## wurtzite gallium nitride, Sc-Mn pair (Sc_Ga–Mn_Ga), charge 0, spin 2, about Cs symmetry, nucleus: Ga with 4 N at 1.94 to 1.96 Å, 3.12 Å from the atom with the most spin, mean of 2 alike
DD-PBE0 on HSE06 geometries results
⁶⁹Ga nuclear quadrupole coupling eQV_zz/h: 5.63 MHz
N↑ − N↓ in the atom's Voronoi cell: 0.004 electrons